Simulation summary

Compound  Space group  System  Method  Remark  Result
freestanding (-111)-oriented monoclinic Hf<sub>0.5</sub>Zr<sub>0.5</sub>O<sub>2</sub> (P21/c) thin film with a thickness of 6 cation layers  -  Hf and Zr in alternate planes, bare, doped with 1 Ce for Hf per 44 Å² cell, dopants in the middle layers  r2SCAN+rVV10  not checked against measurements; the k-mesh can miss a band edge  ionization energy of the surface with the higher vacuum level 6.82 eV; surface ionization potential on the side where the vacuum level lies lower 6.72 eV; electron affinity of the surface with the higher vacuum level 5.01 eV; electron affinity (EA) on the lower-vacuum-level side 4.91 eV; calculated bandgap (counting any surface states) 1.81 eV
amorphous 1:1:2 indium-gallium-zinc oxide  -  Zn atom (bonded to 4 O; 3.40 Å from the defect) at an O vacancy with one H 3.4 Å away (charge -1; as H on metal; the missing O was bonded to 1 Ga and 3 Zn; the metals nearest to the vacant site are Zn at 1.5 Å, Ga at 1.6 Å, Zn at 2.8 Å, Zn at 3.3 Å and Zn at 3.4 Å)  LAK on r2SCAN geometries  such values missed their lab check; a learned potential made the glass; metals trap two of the electrons, and in HSE06 such forms are almost never as stable as charge +1  C_Q(⁶⁷Zn) 35.0 MHz
slab of Si(110) whose top-layer atoms are each capped with one H  -  etch step H2O2(g) → H2O (near the surface, with no covalent bond to it) + O (on the site's own Si and its neighbour Si), with the surface's Si-Si (the named bond) parted (the first reaction of H2O2 near the Si-Si chain bond of (*Si)(*SiH)2SiF), 1.25 nm² cell  rev-vdW-DF2//r2SCAN+rVV10  r2SCAN+rVV10 missed its lab check on barriers; another bond may react more easily  activation energy from the adsorbed state 0.46 eV; ΔE<sub>TS</sub> vs. isolated reactants 0.19 eV; reverse barrier 4.94 eV; ΔE‡_overall (maximum of E<sub>j</sub> − E<sub>i</sub> with state j after state i) 0.46 eV
the product complex of the gas-phase ligand exchange AlH(CH3)2 + Al(N(CH3)2)3 → Al(N(CH3)2)(CH3)2 + AlH(N(CH3)2)2  -  singlet  ωB97X-D3(BJ)  -  Al-H bond length (bond that breaks during the reaction) 3.93 Å; MBO(Al–H) for the bond broken during the reaction 0.00; Al-N bond length (bond that breaks during the reaction) 1.96 Å; MBO(Al–N) for the bond broken during the reaction 0.64; Al–N separation for the bond created by the reaction 1.96 Å; Al-N Mayer bond order (bond formed by the reaction) 0.62
amorphous indium zinc oxide with an atomic In:Zn ratio of 2:1  -  O atom (bonded to 3 In and 1 Zn; 2.74 Å from the defect) at an O vacancy holding two H (charge 0; as two H on metals; the missing O was bonded to 3 In and 1 Zn; nearest metals In at 2.0 Å, In at 2.1 Å, In at 2.4 Å, Zn at 2.7 Å and In at 3.3 Å)  r2SCAN meta-GGA  such values missed their lab check; a learned potential made the glass  ¹⁷O C_Q 2.06 MHz; quadrupole asymmetry parameter η 0.27
O vacancy with added 2 H near the interface of SiO2 on Si(001) (model 3)  -  5.6 Å into the amorphous SiO2 from interface 1  r2SCAN meta-GGA  one site in one model; a metastable level in HSE06; the passivant doesn't stay bonded at the defect; includes a wider rearrangement of the stack; its rebonding leaves an atom further out short of a bond; the defect moves or rebonds away from this site; the same calculation in HSE06 missed its lab check  +4/+3 CTL with respect to the VBM of Si 0.32 eV
Ni<sub>5</sub>Al<sub>3</sub> intermetallic  Cmmm, orthorhombic  Ni vacancy next to interstitial N, vacancy on the 2a Ni site, with the a axis shorter than b  RPBE + defect scattering theory  not checked against measurements  Tr(Δρ<sub>0</sub>)/(3c) (c → 0) 36.2 μΩ cm per at.%
bilayer of H-MoSTe (S-Mo-Te from the bottom) midway between AbA BaB and AbA CbC stacking  -  sites lettered from the bottom, anions in capitals  rev-vdW-DF2  not checked against measurements; rough, as the gap is nearly or fully closed  dipole potential step (upper vacuum relative to lower vacuum) 2545.9 mV
cubic Y2O3  Ia-3  F on O's site next to N on O's site, charge +1, spin 1/2, about C1 symmetry, nucleus: Y with 4 O at 2.16 to 2.30 Å, 1 N at 2.31 Å and 1 F at 2.53 Å, 2.31 Å from the atom with the most spin  PBEsol on HSE06 geometries  -  ∫(ρ↑ − ρ↓) dV over the atom's Voronoi cell -0.004 electrons
vitreous In<sub>2</sub>O<sub>3</sub>  -  reaction In-O + H2 → In-H + H-O of one molecule with one In-O bond, at one 2.24 Å bond picked as typical, with the attacked In bonded to 6 O, and the leaving O to 4 In at angles of 97°, 99° and 111° to the bond, before the molecule comes  r2SCAN+rVV10  a learned potential made the glass  Bader charge on In at the site of attack 1.93 e; Bader charge of the leaving oxygen -1.31 e
bulk NiF2  P42/mnm  etch reaction NiF2(s) + NH3(g) → NiF2(NH3)(g)  RPBE//r2SCAN+rVV10  only r2SCAN+rVV10 has a lab check's verdict  energy change of the overall reaction per etched atom 0.68 eV
Ge•(Si₂Ge) dangling bond near the relaxed Si<sub>0.5</sub>Ge<sub>0.5</sub>(001)/SiO<sub>2</sub> boundary  -  0.5 Å into the Si0.5Ge0.5 from interface 2, total charge +1, reaction: Ge-H + H in a bond of the channel → bare Ge + H2  HSE06 hybrid DFT  one path at one site in one model; this method missed its lab check  E<sub>saddle</sub> w.r.t. isolated dangling bond (q = 0) + H<sub>2</sub>(g) + hole at the Si<sub>0.5</sub>Ge<sub>0.5</sub> VB edge 1.12 eV; energy of the final state with respect to the bare neutral dangling bond, a free H<sub>2</sub> molecule and a hole at the Si<sub>0.5</sub>Ge<sub>0.5</sub> valence band maximum 0.30 eV
polar Pca2₁ ZrO<sub>2</sub> with anion-site N at 3.12% and charge-compensating O vacancies at 1.56% of the O sites  -  (111) film at 0% biaxial strain, Zr32O61N2 cell, uniform polarization reversal with the polar and spacer layers swapping roles  r2SCAN meta-GGA  not checked against measurements  switching barrier E<sub>b</sub> 48.7 meV per formula unit; ΔE between final and initial polarization states, E<sub>final</sub> − E<sub>initial</sub>, with dopants kept on their original sites 32.8 meV per formula unit; half the switched polarization along c 48.6 μC/cm²
Dy2O3  Ia-3  Bi on Dy's site, on the 8a site with 6 O neighbours at a mean 2.28 Å, with the pure elements as reservoirs  HSE06 hybrid DFT  the guest's 4f shell is frozen; not checked against measurements  ΔH<sub>f</sub> (E<sub>F</sub> = E<sub>VBM</sub> + E<sub>g</sub>/2) 6.64 eV; lowest-formation-energy charge state at midgap 0.00 e; defect formation energy of the +2 charge state for E<sub>F</sub> at the valence band edge 2.91 eV; defect formation energy of the 0 charge state for E<sub>F</sub> at the valence band edge 6.64 eV; defect formation energy of the -2 charge state for E<sub>F</sub> at the valence band edge 16.19 eV
antipolar orthorhombic (Pbca) HfO2 with Gd on 6.25% of the cation sites and compensating vacancies on 1.56% of the O sites  -  clamped to the polar phase's (001) plane at +2% biaxial strain, in its own lowest orientation, one quasi-random Hf30Gd2O63 cell  r2SCAN meta-GGA  not checked against measurements  ΔE vs. polar Pca21 film -18.9 meV per formula unit
baddeleyite (zirconium(IV) oxide)  -  substitutional Os on the Zr site, charge -1, spin 1/2, about C1 symmetry, nucleus: O with 1 Os at 2.01 Å and 2 Zr at 2.01 to 2.15 Å, 2.01 Å from the atom with the most spin  PBEsol on HSE06 geometries  -  ¹⁷O A<sub>iso</sub> -3.40 MHz; electron–nuclear dipolar coupling constant T for ¹⁷O (A∥ = A<sub>iso</sub> + 2T) -6.76 MHz; quadrupolar coupling constant χ of oxygen-17 -3.20 MHz; ∫(ρ↑ − ρ↓) dV over the atom's Voronoi cell 0.051 electrons
amorphous-phase Ga<sub>2</sub>O<sub>3</sub>  -  O atom (bonded to 3 Ga; 3.82 Å from the defect) at an O vacancy (charge +2; the missing O was bonded to 3 Ga; nearest metals Ga at 2.4 Å, Ga at 2.7 Å, Ga at 2.8 Å, Ga at 3.0 Å and Ga at 3.0 Å)  r2SCAN meta-GGA  such values missed their lab check; a learned potential made the glass  ¹⁷O C_Q 5.90 MHz; quadrupole asymmetry parameter η 0.62
α-cristobalite SiO<sub>2</sub>(101) slab with single (Q3) silanols at a coverage of 4.9 nm⁻²  -  C atom (in C4H10InO3; bonded to 2 H, O and C) of the adsorbed product of the step O-InEt2* + O3 → O-InEt(OOOEt)* (earlier: InEt3 binds at O-H and loses Et as C2H6), coverage 0.61 per nm²  r2SCAN ΔSCF on r2SCAN+rVV10 geometries  its lab check passed, but had no case like this; the product may have lower forms  C 1s core ionization energy (relative to the vacuum level of the surface with no adsorbate, calibrated using one experimental peak) 291.89 eV
GaN  P63mc  recoiling N atom, wurtzite structure, bonded to 4 Ga, 192-atom cell at 0 K, kicked along [-0.79 -0.21 1 -0.34], 40° from pointing at a bonded neighbour, on a line that passes 1.2 Å from the Ga atom 1.5 Å ahead, one trajectory after a recoil of 42.8 eV  PBEsol on r2SCAN geometries  not checked against measurements  highest potential energy of any trajectory frame, referenced to the ideal crystal 29.92 eV
S-substituted N dangling bond with two Si back-bonds near the Si<sub>3</sub>N<sub>4</sub>/polar GaN interfaces  -  2.7 Å into the amorphous Si3N4 from interface 1, the Ga face, (0001), of GaN against Si3N4  HISS  one site in one model; shallow levels aren't counted  stable defect charge at E<sub>F</sub> − E<sub>V</sub> = 0, with E<sub>V</sub> that of GaN 2 e; most stable defect charge when the Fermi energy is at the bottom of the GaN conduction band 0.00 e
amorphous In-Ga oxide (In:Ga = 1:2)  -  O atom (bonded to 1 In and 2 Ga; 3.82 Å from the defect) at interstitial H (charge -1; as a hydroxyl; nearest metals Ga at 2.5 Å, In at 2.7 Å, Ga at 2.8 Å, Ga at 3.0 Å and In at 3.1 Å)  r2SCAN meta-GGA  such values missed their lab check; a learned potential made the glass; metals trap two of the electrons, and in HSE06 such forms are almost never as stable as charge +1  ¹⁷O C_Q 5.26 MHz; quadrupole asymmetry parameter η 0.30
chlorine substituting for oxygen in amorphous InGaZnO<sub>4</sub> with a low density of 4.75 g/cm³  -  at an O site originally bonded to Zn at 2.06 Å, In at 2.07 Å, In at 2.09 Å  HISS  a learned potential made the glass; not checked against measurements; one site in one model; includes a lasting rearrangement of the glass  Fermi level, counted upwards from the conduction band minimum, at which the ion takes two electrons and parts into a neutral O vacancy and a distant ion (charge +1) -1.00 eV
rock salt AlN with Be on 12.5% of the cation sites and Hf on 12.5% of the cation sites  -  stress-free, one quasi-random Al36Be6Hf6N48 cell  r2SCAN+rVV10  this method missed its lab check  energy difference from the wurtzite phase, E − E<sub>wurtzite</sub> 234.1 meV per formula unit
MgZn7Se8  F-43m  interstitial Ta, an ordered alloy, with the pure elements as reservoirs  rev-vdW-DF2 with HSE06 band edges  a lower state may be missing; not checked against measurements  ΔH<sub>f</sub> (E<sub>F</sub> = E<sub>VBM</sub> + E<sub>g</sub>/2) 3.74 eV; lowest-formation-energy charge state at midgap 2 e
I loss from SiI<sub>3</sub>N(C(CH<sub>3</sub>)(NCH(CH<sub>3</sub>)<sub>2</sub>))(CH(CH<sub>3</sub>)<sub>2</sub>)* to give SiI<sub>2</sub>N(C(CH<sub>3</sub>)(NCH(CH<sub>3</sub>)<sub>2</sub>))(CH(CH<sub>3</sub>)<sub>2</sub>)* + I* on CoSi<sub>2</sub>(110) (Co/Si-terminated)  -  -  optB88-vdW//rev-vdW-DF2  the same calculation in rev-vdW-DF2 missed its lab check; a lower, chelated state may have been missed; further bonds break past the saddle  E<sub>TS</sub> − E<sub>IS</sub>, with the adsorbed reactant as initial state 0.36 eV
TiO<sub>2</sub> (rutile, P4₂/mnm, clean (110) surface)  -  reaction Ti(OiPr)2* + iPrOH(g) → Ti(OiPr)3* + H* (on O) at a top Ti atom (originally bonded to 5 O), 1.15 nm² cell  HSE06-D3(BJ)//r2SCAN+rVV10  not checked against measurements; a state may be metastable; sensitive to the slab's thickness  ligand-uptake reaction energy -1.33 eV
gas-phase ion-pair formation e⁻ + MgCpCl → MgCl⁺ + Cp⁻ + e⁻  -  -  CCSD(T)//ωB97X-D3(BJ)  not checked against measurements  thermodynamic threshold energy at 0 K 9.55 eV
non-polar orthorhombic (Pbcn) ZrO2 with Se on 6.25% of the anion sites  -  stress-free, Zr32O60Se4 cell  r2SCAN meta-GGA  not checked against measurements  shortest edge length of the pseudo-cubic unit cell 5.143 Å; middle pseudocubic lattice parameter 5.229 Å; longest pseudocubic lattice parameter 5.761 Å
pristine (111) facet of Al  -  ordered monolayer of the phosphonic acid C11H25O4P (R-PO(OH)2 → RPO3H* + ½ H2, R = 11-hydroxyundecyl), 3.63 molecules per nm², 1 per cell  rev-vdW-DF2  not checked against measurements; a thicker slab binds a little more weakly  reaction energy per molecule relative to the uncoated surface and gas-phase molecules (negative = favorable) -3.42 eV; area-normalized reaction energy with respect to the uncoated substrate and the vapor (negative values favorable) -12.4 eV/nm²
gallium monophosphide  -  substitutional Sb on the Ga site, charge -1, spin 1/2, about C3v symmetry, nucleus: P with 4 Ga at 2.36 to 2.37 Å, 3.85 Å from the atom with the most spin, mean of 3 alike  PBEsol on HSE06 geometries  the isotropic part lacks core polarization; in a test radical the isotropic part was over 25% off the all-electron value  ³¹P isotropic hyperfine interaction a<sub>iso</sub> 56.6 MHz; anisotropic part of the ³¹P hyperfine tensor, (A∥ − a<sub>iso</sub>)/2 1.70 MHz
V_N + 2H defect close to the Al<sub>2</sub>O<sub>3</sub>/GaN(0001) interface  -  0.9 Å into the GaN from interface 2, the N face, (000-1), of GaN against Al2O3  HSE06 hybrid DFT  one site in one model; this method missed its lab check  Fermi contact coupling of 69Ga at the atom carrying the most spin, charge state +2 1215.2 MHz
TiN(001)/m-HfO<sub>2</sub>(010)/TiN(001) stack with 3.7 extra O atoms per nm²  -  added Si atom (bonded to 4 O at 1.61 to 1.69 Å; 3.6 Å into the monoclinic HfO2(010) from the electrode's outer plane) at Si on Hf's site (3.6 Å into the monoclinic HfO2(010) from the electrode's outer plane) in a stack  PBEsol ΔSCF on r2SCAN geometries  atoms' shifts narrowly missed their lab check; one small model of the interface; includes a wider rearrangement of the stack; the oxide's binding energies are probably too high  Si 2p CEBE (zero at E<sub>F</sub>, scale calibrated to one measured line) 102.72 eV